Relaxed structures from a DFT study of these cases:
- a Si dangling bond (backed by two N and one O) with added O near the interface of Si4O5N2 on Si(001)
- a Si dangling bond (backed by two N and one O) near the interface of Si4O5N2 on Si(001)

They can include metastable forms and reference structures, such as a clean host or a free molecule. Learned potentials proposed many of the starting structures, and made any amorphous part.

A periodic cell (H5N22O55Si154, charge -1), relaxed in r2SCAN:
236
Lattice="11.5491 0 0 0 11.5491 0 -0.5436 -0.5228 28.8671" pbc="T T T"
O 10.888 7.272 0.17
O 3.291 11.328 0.316
O 0.379 11.35 0.29
Si 10.284 11.416 0.493
Si 2.187 3.546 0.629
Si 9.28 3.84 0.584
O 5.138 6.019 0.59
Si 4.934 11.248 0.618
Si 4.561 7.53 0.652
Si 5.192 3.279 0.814
Si 9.441 7.44 1.002
Si 2.258 7.587 1.006
Si 1.831 11.35 1.109
Si 9.545 1.784 1.812
O 5.532 8.066 1.847
Si 5.454 5.229 2.035
Si 1.775 5.519 2.001
Si 9.535 9.577 1.951
Si 5.475 1.454 2.126
Si 1.822 1.827 2.219
Si 9.346 5.516 2.237
Si 5.517 9.662 2.283
Si 1.804 9.424 2.369
Si 7.569 1.72 3.261
Si 11.341 1.861 3.405
Si 7.364 5.606 3.425
Si 11.386 5.559 3.415
Si 7.601 9.655 3.384
Si 3.627 5.558 3.494
Si 11.324 9.458 3.503
Si 3.683 1.726 3.618
Si 3.671 9.572 3.733
Si 7.481 3.649 4.734
Si 7.481 7.616 4.702
Si 7.569 -0.065 4.816
Si 11.342 7.502 4.8
Si 11.35 11.451 4.777
Si 3.684 3.687 4.906
Si 11.365 3.706 4.85
Si 3.682 7.517 4.861
Si 3.627 11.454 5.045
Si 9.396 7.54 6.127
Si 1.655 -0.108 6.249
Si 9.465 -0.099 6.189
Si 1.733 3.687 6.229
Si 5.627 3.675 6.21
Si 9.403 3.704 6.156
Si 1.722 7.54 6.177
Si 5.622 7.565 6.176
Si 5.643 11.434 6.218
Si 5.636 5.635 7.538
Si 9.411 5.637 7.527
Si 1.699 9.481 7.53
Si 5.605 9.489 7.547
Si 9.434 9.485 7.506
Si 1.713 1.788 7.609
Si 5.614 1.774 7.592
Si 9.444 1.801 7.569
Si 1.735 5.635 7.566
Si 3.668 1.762 8.92
Si 7.526 1.776 8.944
Si 3.689 5.643 8.904
Si 7.523 5.644 8.928
Si 11.346 5.642 8.914
Si 3.639 9.505 8.868
Si 7.527 9.502 8.906
Si 11.349 9.495 8.9
Si 11.356 1.79 8.957
Si 3.655 7.603 10.247
Si -0.178 -0.151 10.31
Si 3.652 -0.159 10.283
Si 7.517 -0.144 10.319
Si -0.18 3.713 10.287
Si 3.679 3.693 10.254
Si 7.514 3.711 10.265
Si -0.178 7.593 10.264
Si 7.525 7.588 10.267
Si 1.767 3.675 11.629
Si 5.593 3.707 11.622
Si 9.429 3.668 11.605
Si 1.744 7.575 11.648
Si 9.456 7.618 11.616
Si 5.581 7.668 11.601
Si 1.76 -0.16 11.689
Si 5.559 -0.143 11.663
Si 9.451 -0.137 11.679
Si 9.484 5.633 12.842
Si 5.522 5.712 12.857
Si 1.748 1.777 13.05
Si 5.556 1.785 13.011
Si 9.449 1.791 13.04
Si 1.755 5.604 12.961
Si 1.802 9.469 13.081
Si 5.614 9.528 13.1
Si 9.451 9.502 13.061
Si 7.512 5.782 14.037
Si -0.207 5.466 14.258
Si 3.677 5.7 14.335
Si -0.18 1.712 14.425
Si 7.486 1.734 14.361
Si 3.67 1.824 14.436
Si -0.162 9.456 14.393
Si 3.723 9.49 14.519
Si 7.56 9.638 14.498
Si 7.333 3.864 15.282
Si -0.118 7.401 15.535
Si 7.521 7.559 15.578
Si -0.064 -0.206 15.79
Si 3.679 -0.076 15.802
Si -0.255 3.617 15.816
Si 3.596 3.819 15.757
Si 3.706 7.514 15.9
Si 7.66 -0.001 16.036
Si 9.082 3.858 16.738
Si 5.622 4.453 16.791
Si 9.483 7.082 16.753
Si 5.768 6.811 16.937
Si 1.655 6.936 17.003
Si 1.682 4.387 17.078
Si 1.8 -0.244 17.168
Si 5.581 -0.03 17.229
Si 9.772 -0.037 17.437
N 9.307 5.427 17.404
H 1.768 1.239 17.463
O 8.33 2.768 17.787
O 5.393 10.11 18.132
O 6.057 3.96 18.336
O 1.314 7.861 18.334
N 5.682 1.346 18.384
N 9.765 7.634 18.389
O 9.512 10.243 18.435
O 10.293 1.119 18.523
O 6.291 6.974 18.494
Si 6.917 2.602 18.591
O 1.908 3.679 18.55
Si 9.718 6.014 18.936
Si 9.398 8.944 19.383
N 3.594 -0.102 19.505
O 11.151 5.474 19.47
O 3.433 8.667 19.534
Si 4.445 9.94 19.457
Si 4.568 1.319 19.726
Si 1.835 8.411 19.768
Si 7.154 7.07 19.863
Si 10.889 1.28 20.036
Si 1.911 3.039 20.04
N 7.814 8.674 19.985
N 1.053 1.492 20.085
O 7.377 2.323 20.112
N 8.498 5.928 20.115
Si 2.093 0.026 20.359
N 1.297 9.988 20.379
N 3.493 2.511 20.528
O 1.39 7.108 20.745
O 10.385 8.978 20.731
O 5.419 9.7 20.738
O 7.565 -0.302 20.812
Si 0.466 5.72 20.831
O 10.59 -0.055 20.895
O 10.122 2.452 20.88
H 6.166 6.852 20.922
O 1.349 4.318 20.985
Si 7.011 9.741 21.034
Si 7.026 1.178 21.23
N 5.345 1.121 21.324
Si -0.161 10.146 21.276
Si 9.018 5.636 21.719
O 2.666 0.374 21.887
Si 3.827 1.535 22.004
N 10.749 5.87 22.035
Si 9.245 2.646 22.246
O 8.642 4.143 22.214
O 7.966 1.655 22.459
O 8.085 6.666 22.562
O 7.291 9.246 22.573
O 0.302 10.37 22.824
Si 7.209 7.799 23.298
O 5.617 7.417 23.364
O 10.171 2.405 23.547
O 3.861 1.929 23.579
H 1.282 4.756 23.728
Si 10.949 6.149 23.722
O 10.783 7.732 24.09
Si 0.95 10.888 24.241
H 7.061 4.376 24.321
N 0.848 5.452 24.321
O 3.2 8.085 24.353
O 2.479 -0.142 24.463
O 9.639 5.518 24.465
Si 4.684 7.506 24.684
O 0.067 0.589 24.756
Si 3.547 0.992 24.906
N 7.817 7.74 24.907
Si 10.45 1.677 24.956
N 7.094 4.945 25.156
N 0.849 9.469 25.189
Si 8.371 6.078 25.308
O 4.903 0.261 25.412
O 4.582 6.018 25.367
Si 10.879 8.74 25.361
O 9.766 9.906 25.437
O 9.163 0.917 25.585
Si 2.177 8.495 25.57
N 5.362 8.61 25.818
O 10.895 2.824 25.992
Si 1.336 5.542 25.973
Si 7.044 8.821 26.022
N 7.252 10.543 26.017
O 3.029 1.953 26.103
Si 5.719 5.137 26.154
O 1.799 7.066 26.239
Si 8.876 11.012 26.236
O 2.468 4.464 26.395
Si 5.915 -0.089 26.645
O 10.847 7.908 26.742
O 2.95 9.363 26.682
N 5.091 3.664 26.782
N 8.85 6.14 26.939
Si 3.397 3.276 26.998
N -0.006 5.256 27.02
Si 4.45 9.091 27.177
O 6.474 1.289 27.294
Si -0.418 3.623 27.363
O 6.276 6.024 27.407
Si 10.436 6.498 27.432
O 7.442 8.372 27.54
O 9.204 11.02 27.83
Si 6.076 2.748 27.915
Si 7.607 6.786 27.94
N 5.09 10.533 27.879
O 0.723 2.814 28.164
O 4.388 7.879 28.226
O 7.444 3.431 28.446
O 9.915 3.628 28.396
H 1.188 7.32 28.523
N 3.186 2.973 28.714

A periodic cell (H5N22O55Si154, net moment 1 μB), relaxed in r2SCAN:
236
Lattice="11.5491 0 0 0 11.5491 0 -0.5436 -0.5228 28.8671" pbc="T T T"
O 10.892 7.269 0.174
O 0.386 11.346 0.297
O 3.298 11.324 0.323
Si 10.291 11.412 0.498
Si 2.19 3.543 0.634
Si 9.284 3.838 0.584
O 5.143 6.017 0.593
Si 4.94 11.246 0.623
Si 4.566 7.527 0.656
Si 5.194 3.276 0.817
Si 9.447 7.437 1.007
Si 2.264 7.583 1.01
Si 1.838 11.346 1.116
Si 9.552 1.781 1.814
O 5.538 8.062 1.851
Si 5.46 5.226 2.037
Si 1.782 5.516 2.006
Si 9.542 9.573 1.956
Si 5.482 1.452 2.13
Si 1.829 1.823 2.224
Si 9.355 5.511 2.24
Si 5.525 9.658 2.286
Si 1.812 9.419 2.374
Si 7.577 1.717 3.263
Si 11.348 1.857 3.407
Si 7.371 5.602 3.425
Si 11.394 5.556 3.418
Si 7.609 9.651 3.387
Si 3.635 5.556 3.498
Si 11.331 9.453 3.507
Si 3.691 1.723 3.622
Si 3.68 9.568 3.737
Si 7.49 3.645 4.734
Si 7.49 7.611 4.704
Si 7.578 -0.068 4.817
Si 11.351 7.497 4.804
Si 11.359 11.447 4.778
Si 3.694 3.684 4.909
Si 11.374 3.702 4.852
Si 3.692 7.512 4.866
Si 3.637 11.45 5.048
Si 9.404 7.535 6.129
Si 1.663 -0.111 6.249
Si 9.474 -0.104 6.189
Si 1.742 3.684 6.23
Si 5.638 3.672 6.212
Si 9.412 3.701 6.157
Si 1.731 7.536 6.179
Si 5.634 7.559 6.181
Si 5.654 11.43 6.219
Si 5.649 5.629 7.545
Si 9.421 5.632 7.529
Si 1.708 9.477 7.529
Si 5.616 9.485 7.548
Si 9.444 9.481 7.505
Si 1.723 1.785 7.608
Si 5.625 1.771 7.593
Si 9.454 1.797 7.568
Si 1.746 5.631 7.569
Si 3.679 1.76 8.918
Si 7.538 1.77 8.943
Si 3.7 5.639 8.906
Si 7.539 5.636 8.936
Si 11.356 5.638 8.915
Si 3.649 9.502 8.866
Si 7.539 9.497 8.906
Si 11.358 9.491 8.898
Si 11.366 1.787 8.955
Si 3.667 7.601 10.246
Si -0.169 -0.154 10.306
Si 3.664 -0.161 10.278
Si 7.529 -0.149 10.318
Si -0.17 3.708 10.287
Si 3.689 3.687 10.254
Si 7.531 3.698 10.273
Si -0.168 7.591 10.263
Si 7.54 7.585 10.27
Si 1.776 3.675 11.628
Si 5.604 3.708 11.622
Si 9.448 3.661 11.616
Si 1.754 7.567 11.644
Si 9.47 7.613 11.619
Si 5.593 7.662 11.598
Si 1.77 -0.163 11.68
Si 5.57 -0.147 11.659
Si 9.465 -0.143 11.68
Si 9.49 5.629 12.846
Si 5.532 5.71 12.858
Si 1.757 1.77 13.044
Si 5.58 1.783 13.003
Si 1.761 5.601 12.962
Si 9.463 1.775 13.053
Si 1.814 9.468 13.068
Si 5.636 9.524 13.091
Si 9.462 9.5 13.063
Si 7.52 5.783 14.039
Si -0.202 5.46 14.256
Si 3.684 5.702 14.33
Si -0.156 1.722 14.442
Si 7.499 1.739 14.37
Si 3.685 1.859 14.414
Si -0.141 9.427 14.388
Si 3.736 9.457 14.498
Si 7.575 9.631 14.503
Si 7.338 3.868 15.287
Si -0.121 7.385 15.542
Si 7.525 7.556 15.584
Si 3.812 -0.08 15.732
Si -0.129 -0.235 15.801
Si -0.253 3.629 15.832
Si 3.602 3.834 15.767
Si 3.716 7.505 15.905
Si 7.678 -0.002 16.036
Si 9.08 3.861 16.748
Si 5.629 4.457 16.797
Si 9.479 7.083 16.765
Si 1.86 0.035 16.938
Si 5.776 6.812 16.946
Si 1.657 6.952 17.003
Si 1.684 4.403 17.089
Si 5.628 -0.029 17.253
N 9.303 5.428 17.412
Si 9.741 -0.034 17.475
H 1.802 1.416 17.489
O 8.328 2.763 17.789
O 5.386 10.118 18.138
O 6.056 3.963 18.342
O 1.311 7.929 18.3
N 5.674 1.352 18.382
N 9.759 7.638 18.399
O 10.297 1.119 18.535
O 6.287 6.976 18.503
O 9.489 10.245 18.459
Si 6.916 2.608 18.597
O 1.909 3.676 18.553
Si 9.71 6.015 18.946
Si 9.38 8.937 19.403
N 3.55 -0.095 19.463
O 11.15 5.477 19.468
O 3.421 8.681 19.53
Si 4.433 9.951 19.463
Si 4.551 1.322 19.721
Si 1.821 8.425 19.76
Si 7.142 7.061 19.881
Si 1.907 3.05 20.05
N 7.797 8.669 20
Si 10.878 1.29 20.058
N 1.047 1.494 20.081
O 7.374 2.318 20.112
N 8.492 5.925 20.122
N 1.271 10.02 20.327
Si 2.086 0.042 20.387
N 3.486 2.511 20.532
O 1.377 7.12 20.719
O 10.379 8.983 20.738
O 5.402 9.722 20.743
O 7.56 -0.305 20.81
Si 0.455 5.728 20.834
O 10.575 -0.044 20.914
O 10.112 2.464 20.889
H 6.146 6.837 20.929
O 1.347 4.328 20.985
Si 6.997 9.743 21.049
Si 7.021 1.174 21.231
N 5.336 1.108 21.305
Si -0.169 10.154 21.276
Si 9.012 5.642 21.732
O 2.682 0.368 21.894
Si 3.836 1.54 22.013
N 10.747 5.875 22.037
O 8.629 4.149 22.222
Si 9.231 2.654 22.261
O 7.952 1.658 22.461
O 8.082 6.685 22.555
O 7.275 9.255 22.584
O 0.34 10.362 22.805
Si 7.203 7.804 23.312
O 5.614 7.417 23.369
O 3.874 1.928 23.582
O 10.161 2.407 23.553
H 1.258 4.732 23.744
Si 10.95 6.154 23.73
O 10.785 7.736 24.091
Si 0.958 10.885 24.242
H 7.061 4.373 24.329
N 0.849 5.454 24.322
O 3.201 8.087 24.355
O 2.483 -0.137 24.46
O 9.631 5.522 24.457
O 0.062 0.585 24.732
Si 4.684 7.506 24.692
Si 3.553 0.991 24.915
N 7.818 7.741 24.913
Si 10.452 1.675 24.961
N 7.093 4.947 25.16
N 0.851 9.47 25.188
Si 8.37 6.078 25.315
O 4.908 0.26 25.416
O 4.581 6.018 25.373
Si 10.881 8.741 25.367
O 9.768 9.908 25.437
O 9.168 0.916 25.594
Si 2.179 8.496 25.574
N 5.363 8.61 25.823
O 10.91 2.82 25.99
Si 1.338 5.542 25.977
Si 7.045 8.822 26.032
N 7.255 10.542 26.023
O 3.03 1.955 26.105
Si 5.719 5.138 26.16
O 1.799 7.066 26.24
Si 8.879 11.011 26.244
O 2.469 4.463 26.397
Si 5.92 -0.089 26.653
O 10.85 7.906 26.744
O 2.95 9.365 26.684
N 5.093 3.663 26.785
N 8.853 6.139 26.943
Si 3.399 3.277 27.003
N -0.004 5.253 27.022
Si 4.45 9.092 27.182
O 6.48 1.29 27.297
Si -0.413 3.62 27.365
O 6.278 6.025 27.412
Si 10.439 6.496 27.437
O 7.444 8.371 27.548
O 9.211 11.014 27.835
Si 6.079 2.748 27.92
Si 7.61 6.785 27.946
N 5.093 10.534 27.884
O 0.725 2.812 28.171
O 4.389 7.881 28.231
O 9.912 3.621 28.389
O 7.444 3.433 28.455
H 1.192 7.315 28.528
N 3.189 2.97 28.718

A periodic cell (H5N22O55Si154, charge +1), relaxed in r2SCAN:
236
Lattice="11.5491 0 0 0 11.5491 0 -0.5436 -0.5228 28.8671" pbc="T T T"
O 10.902 7.266 0.175
O 0.397 11.339 0.301
O 3.308 11.317 0.328
Si 10.303 11.406 0.5
Si 2.2 3.539 0.636
Si 9.292 3.835 0.581
O 5.153 6.013 0.592
Si 4.95 11.242 0.624
Si 4.576 7.524 0.655
Si 5.202 3.272 0.816
Si 9.456 7.433 1.006
Si 2.273 7.579 1.009
Si 1.848 11.34 1.118
Si 9.562 1.778 1.811
O 5.547 8.057 1.854
Si 5.471 5.222 2.034
Si 1.793 5.513 2.008
Si 9.553 9.568 1.957
Si 5.493 1.448 2.13
Si 1.841 1.818 2.225
Si 9.366 5.507 2.238
Si 5.537 9.653 2.285
Si 1.823 9.412 2.377
Si 7.588 1.711 3.259
Si 11.358 1.852 3.405
Si 7.382 5.596 3.422
Si 11.405 5.551 3.417
Si 7.62 9.645 3.386
Si 3.647 5.551 3.497
Si 11.341 9.446 3.509
Si 3.703 1.718 3.621
Si 3.693 9.561 3.739
Si 7.501 3.639 4.73
Si 7.502 7.604 4.701
Si 7.588 -0.073 4.814
Si 11.386 3.697 4.85
Si 11.361 7.489 4.806
Si 11.369 11.441 4.775
Si 3.706 3.679 4.907
Si 3.706 7.504 4.868
Si 3.649 11.445 5.046
Si 9.412 7.527 6.129
Si 9.485 -0.11 6.186
Si 1.754 3.678 6.226
Si 5.651 3.665 6.209
Si 9.423 3.694 6.152
Si 1.743 7.529 6.178
Si 5.649 7.551 6.181
Si 1.674 11.432 6.245
Si 5.666 11.423 6.216
Si 5.665 5.619 7.546
Si 9.43 5.621 7.529
Si 1.72 9.472 7.524
Si 5.63 9.48 7.545
Si 9.455 9.476 7.501
Si 1.735 1.778 7.603
Si 5.639 1.764 7.589
Si 9.465 1.791 7.563
Si 1.758 5.623 7.567
Si 3.692 1.754 8.91
Si 7.551 1.761 8.94
Si 11.377 1.782 8.948
Si 3.714 5.632 8.902
Si 7.553 5.621 8.946
Si 11.366 5.631 8.909
Si 3.661 9.494 8.859
Si 7.551 9.489 8.904
Si 11.37 9.484 8.891
Si 3.703 3.68 10.248
Si 3.681 7.595 10.238
Si -0.158 -0.159 10.296
Si 3.678 -0.167 10.268
Si 7.544 -0.155 10.316
Si -0.16 3.701 10.28
Si 7.545 3.675 10.288
Si -0.157 7.585 10.255
Si 7.556 7.577 10.267
Si 9.473 3.65 11.627
Si 1.787 3.682 11.615
Si 5.607 3.698 11.629
Si 1.766 7.557 11.631
Si 5.608 7.649 11.588
Si 9.486 7.605 11.616
Si 1.783 -0.169 11.665
Si 5.579 -0.161 11.653
Si 9.482 -0.154 11.677
Si 9.5 5.624 12.846
Si 5.544 5.705 12.858
Si 1.768 1.769 13.019
Si 5.6 1.761 13.007
Si 1.772 5.6 12.959
Si 1.829 9.462 13.048
Si 9.476 1.752 13.064
Si 5.659 9.51 13.079
Si 9.476 9.494 13.06
Si 7.53 5.781 14.037
Si -0.191 5.461 14.25
Si 3.695 5.707 14.323
Si 7.512 1.739 14.383
Si 3.674 1.894 14.407
Si -0.116 9.406 14.374
Si -0.116 1.745 14.452
Si 3.749 9.422 14.47
Si 7.591 9.619 14.502
Si 7.347 3.87 15.289
Si -0.116 7.377 15.547
Si 7.536 7.551 15.585
Si 3.916 -0.11 15.683
Si -0.139 -0.27 15.815
Si -0.244 3.649 15.843
Si 3.61 3.857 15.778
Si 3.73 7.499 15.911
Si 7.705 -0.011 16.033
Si 1.915 0.305 16.645
Si 9.085 3.866 16.753
Si 5.642 4.462 16.801
Si 9.485 7.086 16.773
Si 5.789 6.815 16.951
Si 1.665 6.968 17.004
Si 1.691 4.427 17.1
Si 5.679 -0.02 17.277
N 9.311 5.431 17.415
Si 9.735 -0.021 17.51
H 1.849 1.531 17.468
O 8.334 2.762 17.788
O 5.386 10.126 18.127
O 6.064 3.97 18.346
O 1.312 7.962 18.285
N 5.678 1.361 18.376
N 9.765 7.641 18.403
O 10.302 1.132 18.544
O 1.921 3.673 18.547
O 6.297 6.978 18.504
O 9.494 10.246 18.466
Si 6.925 2.618 18.603
Si 9.716 6.017 18.953
N 3.529 -0.087 19.418
Si 9.38 8.935 19.414
O 11.158 5.48 19.465
O 3.421 8.688 19.517
Si 4.429 9.958 19.456
Si 4.546 1.325 19.715
Si 1.821 8.432 19.757
Si 7.146 7.059 19.89
N 7.795 8.671 20.001
Si 10.882 1.3 20.076
N 1.053 1.498 20.062
O 7.38 2.317 20.112
Si 1.914 3.059 20.052
N 8.497 5.926 20.124
N 1.265 10.033 20.302
Si 2.086 0.048 20.384
N 3.49 2.512 20.527
O 1.38 7.126 20.704
O 10.383 8.987 20.741
O 5.401 9.739 20.73
O 7.565 -0.304 20.802
Si 0.457 5.732 20.837
O 10.581 -0.039 20.918
O 10.116 2.472 20.901
H 6.142 6.835 20.929
O 1.353 4.333 20.979
Si 6.996 9.746 21.052
Si 7.025 1.172 21.231
N 5.336 1.099 21.286
Si -0.164 10.158 21.278
Si 9.016 5.647 21.74
O 2.696 0.362 21.879
Si 3.846 1.538 22.013
N 10.752 5.879 22.037
O 8.624 4.154 22.221
Si 9.228 2.661 22.273
O 7.949 1.661 22.461
O 8.084 6.701 22.543
O 7.267 9.261 22.583
O 0.365 10.357 22.795
Si 7.204 7.809 23.317
O 5.618 7.418 23.368
O 3.887 1.923 23.577
O 10.155 2.416 23.562
Si 10.957 6.156 23.735
H 1.22 4.687 23.767
O 10.798 7.737 24.093
Si 0.968 10.885 24.243
H 7.064 4.374 24.33
N 0.855 5.451 24.321
O 9.629 5.526 24.445
O 3.207 8.091 24.354
O 2.492 -0.133 24.451
O 0.064 0.585 24.709
Si 4.688 7.506 24.694
Si 3.562 0.99 24.918
N 7.824 7.744 24.913
Si 10.46 1.675 24.966
N 7.096 4.951 25.159
N 0.858 9.473 25.188
Si 8.374 6.079 25.316
O 4.917 0.259 25.416
O 4.585 6.019 25.374
Si 10.888 8.743 25.371
O 9.776 9.91 25.436
O 9.18 0.917 25.605
Si 2.186 8.497 25.574
N 5.37 8.611 25.824
O 10.936 2.818 25.988
Si 1.345 5.541 25.978
Si 7.051 8.822 26.035
N 7.264 10.543 26.024
O 3.036 1.956 26.101
Si 5.723 5.139 26.162
O 1.801 7.067 26.234
Si 8.887 11.009 26.248
O 2.474 4.461 26.398
Si 5.929 -0.088 26.654
O 10.857 7.907 26.747
O 2.956 9.364 26.686
N 5.099 3.663 26.785
N 8.861 6.14 26.942
Si 3.405 3.277 27.003
N 0.003 5.252 27.023
Si 4.457 9.093 27.182
O 6.49 1.291 27.296
Si -0.403 3.618 27.366
O 6.284 6.026 27.412
Si 10.447 6.496 27.438
O 7.453 8.37 27.55
O 9.22 11.006 27.839
Si 6.086 2.748 27.918
Si 7.617 6.783 27.946
N 5.101 10.534 27.884
O 0.73 2.811 28.178
O 4.397 7.882 28.234
O 9.914 3.614 28.379
O 7.446 3.436 28.461
H 1.199 7.311 28.528
N 3.196 2.966 28.718

A periodic cell (H5N22O55Si154, charge +1), relaxed in r2SCAN:
236
Lattice="11.5491 0 0 0 11.5491 0 -0.5436 -0.5228 28.8671" pbc="T T T"
O 10.868 7.237 0.176
O 0.367 11.315 0.286
O 3.277 11.284 0.314
Si 10.27 11.38 0.478
Si 2.181 3.486 0.615
Si 9.25 3.8 0.602
O 5.087 5.968 0.584
Si 4.54 7.49 0.644
Si 4.92 11.2 0.598
Si 5.167 3.217 0.792
Si 9.424 7.411 1.004
Si 2.243 7.552 1.014
Si 1.818 11.31 1.107
Si 9.545 1.746 1.815
O 5.537 8.022 1.823
Si 5.428 5.176 2.018
Si 1.777 5.474 1.995
Si 9.533 9.547 1.953
Si 5.474 1.405 2.12
Si 1.826 1.785 2.224
Si 9.322 5.487 2.244
Si 5.521 9.617 2.262
Si 1.803 9.389 2.377
Si 7.57 1.686 3.259
Si 11.345 1.831 3.406
Si 11.382 5.526 3.403
Si 7.341 5.574 3.421
Si 7.599 9.624 3.381
Si 3.625 5.523 3.497
Si 11.324 9.431 3.507
Si 3.693 1.691 3.619
Si 3.684 9.538 3.729
Si 7.492 3.622 4.732
Si 7.485 7.585 4.701
Si 11.379 3.682 4.848
Si 11.355 7.47 4.795
Si 11.366 11.425 4.779
Si 7.582 11.454 4.817
Si 3.704 3.656 4.911
Si 3.703 7.483 4.865
Si 3.651 11.42 5.047
Si 9.409 7.514 6.121
Si 1.75 3.668 6.227
Si 5.652 3.657 6.221
Si 9.421 3.685 6.155
Si 1.74 7.517 6.173
Si 5.644 7.541 6.193
Si 1.676 11.42 6.247
Si 5.667 11.413 6.226
Si 9.485 11.428 6.19
Si 9.444 5.62 7.53
Si 1.729 9.46 7.525
Si 9.466 9.461 7.502
Si 1.742 1.771 7.605
Si 5.65 1.758 7.601
Si 9.474 1.784 7.568
Si 1.768 5.617 7.57
Si 5.681 5.613 7.567
Si 5.64 9.472 7.558
Si 3.701 1.759 8.916
Si -0.169 5.632 8.919
Si 3.722 5.634 8.915
Si -0.165 9.473 8.896
Si 3.669 9.5 8.865
Si 7.572 9.493 8.914
Si -0.159 1.776 8.956
Si 7.567 1.764 8.954
Si 7.585 5.63 8.964
Si 3.705 7.605 10.247
Si -0.142 -0.17 10.298
Si 3.69 -0.158 10.274
Si 7.573 -0.152 10.331
Si -0.141 3.703 10.288
Si 3.719 3.682 10.264
Si 7.592 3.684 10.301
Si -0.125 7.581 10.28
Si 7.601 7.594 10.291
Si 5.599 -0.137 11.65
Si 1.8 3.664 11.636
Si 5.647 3.721 11.619
Si 5.639 7.69 11.59
Si 1.794 -0.173 11.668
Si 9.515 -0.15 11.699
Si 9.515 3.631 11.665
Si 1.81 7.577 11.664
Si 9.533 7.642 11.662
Si 9.557 5.632 12.848
Si 5.601 5.738 12.841
Si 1.752 1.749 13.038
Si 5.639 1.799 12.989
Si 1.805 5.593 12.966
Si 9.575 1.732 13.121
Si 1.867 9.486 13.084
Si 5.688 9.548 13.091
Si 9.553 9.537 13.133
Si 7.583 5.84 14.036
Si 3.702 1.851 14.332
Si -0.152 5.492 14.272
Si 3.769 5.757 14.342
Si 7.566 1.714 14.358
Si -0.027 9.512 14.482
Si 3.792 9.49 14.503
Si 7.618 9.685 14.51
Si -0.048 1.647 14.597
Si 7.405 3.857 15.221
Si -0.1 7.437 15.536
Si 7.543 7.619 15.588
Si 3.944 -0.026 15.683
Si 3.448 3.779 15.697
Si -0.24 3.659 15.832
Si 3.714 7.553 15.931
Si 0.153 -0.289 16.116
Si 7.76 0.035 16.064
Si 5.489 4.559 16.29
Si 9.121 4.024 16.732
Si 9.5 7.233 16.784
Si 5.775 6.825 16.909
Si 1.641 6.987 17.011
Si 1.629 4.474 17.118
Si 5.692 0.105 17.249
Si 2.32 0.162 17.292
H 2.086 1.619 17.443
N 9.359 5.575 17.366
Si 9.796 -0.027 17.545
O 8.384 3.091 17.887
O 5.322 10.21 18.042
N 5.71 1.554 18.247
O 1.24 7.934 18.304
N 9.707 7.754 18.442
O 10.345 1.193 18.528
O 6.281 6.765 18.458
O 1.914 3.74 18.558
O 9.307 10.353 18.574
Si 7.151 2.506 18.711
N 3.031 -0.311 18.877
Si 9.706 6.107 18.94
Si 4.245 9.996 19.259
O 11.138 5.539 19.447
O 6.122 3.574 19.475
O 3.356 8.636 19.503
Si 9.201 9.003 19.472
Si 5.026 2.343 19.74
O 7.868 1.602 19.836
Si 1.748 8.417 19.776
Si 7.074 6.958 19.869
Si 1.904 3.088 20.049
N 7.595 8.612 19.985
Si 10.881 1.359 20.071
N 1.062 1.516 20.089
N 8.485 5.915 20.095
Si 1.996 -0.013 20.221
N 1.128 9.984 20.336
N 3.508 2.636 20.508
O 5.193 9.948 20.592
O 1.329 7.122 20.739
Si 0.412 5.732 20.843
O 10.167 9.063 20.826
O 10.535 0.029 20.907
O 10.212 2.572 20.917
H 6.05 6.69 20.881
O 1.3 4.334 20.979
N 5.531 1.394 21.127
Si 6.725 9.621 21.062
Si 7.191 1.005 21.192
O 7.528 10.998 21.152
Si -0.293 10.184 21.298
O 2.97 0.183 21.522
Si 8.977 5.614 21.715
Si 3.962 1.456 21.802
N 10.701 5.856 22.035
O 8.594 4.121 22.194
Si 9.288 2.669 22.271
O 8.047 1.637 22.398
O 7.998 6.624 22.51
O 6.836 9.033 22.565
O 0.229 10.4 22.816
Si 7.027 7.62 23.314
O 3.903 1.754 23.394
O 5.491 7.089 23.423
O 10.185 2.413 23.581
Si 10.9 6.104 23.739
H 1.161 4.63 23.766
O 10.744 7.68 24.11
Si 0.891 10.863 24.249
O 2.428 -0.165 24.313
N 0.797 5.394 24.322
H 6.994 4.302 24.372
O 9.567 5.468 24.433
O 3.135 7.993 24.352
Si 4.59 7.375 24.734
O 0.035 0.563 24.805
Si 3.538 0.926 24.784
N 7.736 7.664 24.878
Si 10.408 1.646 24.99
N 7.034 4.903 25.183
N 0.807 9.433 25.169
Si 8.321 6.024 25.316
O 4.857 0.178 25.355
Si 10.839 8.702 25.371
O 9.718 9.859 25.423
O 4.481 5.943 25.509
O 9.107 0.866 25.557
Si 2.123 8.443 25.562
N 5.303 8.543 25.788
O 3.026 1.936 25.947
O 10.813 2.785 26.041
Si 1.296 5.486 25.978
Si 6.986 8.761 25.994
N 7.206 10.482 25.988
Si 5.679 5.079 26.213
O 1.737 7.018 26.235
Si 8.825 10.963 26.224
O 2.412 4.391 26.397
Si 5.867 -0.149 26.604
O 2.901 9.32 26.66
N 5.066 3.588 26.785
O 10.818 7.885 26.759
Si 3.369 3.199 26.948
N 8.826 6.113 26.934
N -0.039 5.217 27.03
Si 4.402 9.041 27.154
O 6.433 1.224 27.251
Si -0.456 3.594 27.397
Si 10.411 6.467 27.439
O 6.261 5.953 27.462
O 7.392 8.325 27.514
N 5.048 10.484 27.847
O 9.175 10.978 27.817
Si 6.058 2.672 27.906
Si 7.585 6.754 27.946
O 0.684 2.762 28.175
O 4.346 7.834 28.208
O 7.435 3.338 28.434
O 9.9 3.638 28.452
H 1.169 7.287 28.533
N 3.165 2.868 28.669
